(110)-oriented TaPd<sub>2</sub> surface [Immm], slab: large by BEEF-vdW, on RPBE's structures => E<sub>ads</sub>(O) from BEEF-vdW -1.43 eV
Rb2Cd5As4 [Cmcm], (100) surface, slab: large by BEEF-vdW, on RPBE's structures (remark: relaxed again to a volume 9% larger than its try's) => E<sub>ads</sub>(O) from BEEF-vdW 0.64 eV
(001)-oriented B19 TiPt surface by BEEF-vdW, on RPBE's structures => E<sub>ads</sub>(O) from BEEF-vdW -2.02 eV
Mn2CoPb3 [Cmmm], (001) surface by BEEF-vdW, on RPBE's structures => E<sub>ads</sub>(O) from BEEF-vdW -0.90 eV